Calculated properties

When Cs₂K₂NiO₄ [Cm, monoclinic] is calculated with HSE06, the calculated VBM–CBM gap is 1.51 eV.
When the neutral C interstitial (Cᵢ) in MgPt₂Si₂ [C2/m, monoclinic] (30-atom supercell, referenced to the pure elements) is calculated with HSE06 (remark: doubtful: it includes the strain energy of another functional's geometry), the energy of formation is 2.70 eV.
We ran DD-RSH-CAM on RbHg₂InTe₄ [I222, orthorhombic] and found that its calculated max. energy gap near EF is 2.211 eV and its calculated energy gap between occupied and unoccupied states is 2.211 eV.
We ran PBEsol on the (110) surface of FeRhAl2 [P4/mmm] (4.1 Å film) and found that its E_surf is 2.13 J/m².
We ran PBEsol on Ti₂ZnN(001) [Cmcm, orthorhombic] (slab thickness = 6.2 Å) and found that its E_vac − EF is 3.89 eV.
When a neutral Sn self-interstitial (Snᵢ) in Hf₂TaSn₂Se₁₀ [C2/m, monoclinic] (simulation box of 45 atoms) is calculated with r2SCAN+D3(BJ) (remark: doubtful: the cells may differ in a second way, such as a distortion that only some of them made, so their differences needn't come from the stated change), the near-Fermi-level density of states (DOS, window half-width ≈ 0.4 eV) is 0.213 states/eV per atom.
We ran LDA on a two-dimensional (2D) nanosheet of SnAsSe₃ [P6₃mc, hexagonal] (1-layer) (remark: doubtful) and found that its E_vac − EF is 5.11 eV.
We ran MACE-MPA-0 (machine-learned potential) on the (10-10) surface of CdO [P63/m] (19.7 Å film) and found that its E_surf is 0.75 J/m². Experiment gives CdO (Fm-3m) a mean surface energy of 0.5 J/m² (rough surface enthalpy from heat of dissolution of powder, heat of solution calorimetry).
We ran HSE06 on ordered Hg₀.₅Zn₀.₅S(010) [Pmc2₁, orthorhombic] (slab thickness = 20.7 Å) and found that its CBM depth below vacuum is 4.47 eV.
We ran r2SCAN+D3(BJ)+SOC on Sc₂InN₃(010) [Pmmn, orthorhombic] (slab thickness = 9.1 Å) and found that its E_surf is 1.48 J/m².
When gallium(III) nitride (GaN) [P-6m2, hexagonal] is calculated with HSE06, the calculated VBM–CBM gap is 2.60 eV. In the lab, GaN (2H, P63mc) shows a band gap of 3.39 eV (direct).
We ran HSE06 on the (110) surface of ZrO2 [C2/m] (9.0 Å film) and found that its VBM depth below vacuum is 8.06 eV.
When a neutral As vacancy (V_As) (next to 1 B) in Ga₂B₄As₃Sb₃ [P3m1, trigonal] (simulation box of 36 atoms) is calculated with HSE06, the maximum site-projected spin moment is 0.304 Bohr magnetons.
When a Ru dopant on a Ge site (Ru_Ge) (6-fold site) in germanium(IV) nitride (Ge₃N₄) [I4₁/amd, tetragonal] (1/12 substitution) is calculated with r2SCAN (remark: doubtful), the maximum site-projected spin moment is 1.281 Bohr magnetons.
When a neutral Se vacancy (V_Se) (site 5 of 6) in Na₂In₂GeSe₆ [Cc, monoclinic] (44-atom supercell, referenced to the pure elements) is calculated with r2SCAN, the energy of formation is 2.34 eV.
When Ti₃W₃Al₂ [R32, rhombohedral] is calculated with PBEsol, the bulk modulus is 183 GPa.
We ran r2SCAN on a Sb dopant on an Al site (Sb_Al) in B2 rhodium aluminide (1/16 substitution) and found that its near-Fermi-level density of states (DOS, window half-width ≈ 0.4 eV) is 0.454 states/eV per atom.
We ran HSE06 on RbY₂TlS₄(11-20) [P-6m2, hexagonal] (slab thickness = 10.0 Å) and found that its E_surf is 0.61 J/m².
We ran r2SCAN+rVV10 on MnPt₂Zn₈(010) [Immm, orthorhombic] (slab thickness = 10.5 Å) (remark: not the ground state) and found that its magnetic moment is 0.35 Bohr magnetons per atom.
When the (100) surface of FeRh2Ge [I4/mmm] (7.9 Å film) is calculated with PBEsol+DMFT, the highest long-lived on-site d-electron moment in the paramagnetic (PM) phase is 2.897 Bohr magnetons and the largest equal-time local magnetic moment of any d shell is 3.012 Bohr magnetons.
We ran PBEsol+DMFT on VMnNiGa [F-43m, cubic] and found that its highest long-lived on-site d-electron moment in the paramagnetic (PM) phase is 0.516 Bohr magnetons, its largest equal-time local magnetic moment of any d shell is 1.981 Bohr magnetons and its m*/m_band is 1.507.
We ran HSE03 on Co substituting for Pt in Pt2Cu3 [C2/m] (1 in 12) and found that its near-Fermi-level density of states (DOS, window half-width ≈ 0.4 eV) is 0.344 states/eV per atom, its spin polarization P close to the Fermi level is -2.13 %, its net magnetic moment of the simulation cell (spin only) is 2.842 Bohr magnetons and its maximum site-projected spin moment is 2.501 Bohr magnetons.
When Rb₂VF₂Cl₄(110) [C2/m, monoclinic] (slab thickness = 16.8 Å) is calculated with HSE06, the magnetic moment is 0.11 Bohr magnetons per atom.
We ran HLE16 on K₃Cl₂I(11-20) [P-3m1, trigonal] (slab thickness = 6.9 Å) and found that its calculated VBM–CBM gap is 4.49 eV.
We ran r2SCAN on V₅Si(100) [Cmmm, orthorhombic] (slab thickness = 6.1 Å) and found that its near-Fermi-level density of states (DOS, window half-width ≈ 0.2 eV) is 1.149 states/eV per atom.
When Ca2AgInSe4 [I-42m] is calculated with PBEsol+D3 (remark: doubtful: it includes the strain energy of another functional's geometry), the ΔHf is -1.00 eV atom⁻¹.
When ZrRhZnIn(110) [F-43m, cubic] (slab thickness = 4.6 Å) is calculated with r2SCAN, the E_vac − EF is 4.29 eV.
We ran r2SCAN+SOC on the (100) surface of Ti3SnC [P4/mbm] (11.8 Å film) and found that its E_surf is 2.07 J/m².
We ran LDA on NbSeSI2 [P-1] and found that its mh* (harmonic average over directions) is 1.429 m₀.
When PtSn4 [Ccce] is calculated with r2SCAN, the ΔHf is -0.22 eV atom⁻¹.
We ran r2SCAN on a (11-20) slab of dimolybdenum carbide (Mo₂C) [R-3m, rhombohedral] (slab thickness = 10.4 Å) and found that its near-Fermi-level density of states (DOS, window half-width ≈ 0.2 eV) is 0.798 states/eV per atom.
When CoNiCr₄S₈ [I-4m2, tetragonal] is calculated with HSE06 (remark: doubtful), the maximum site-projected spin moment is 2.901 Bohr magnetons.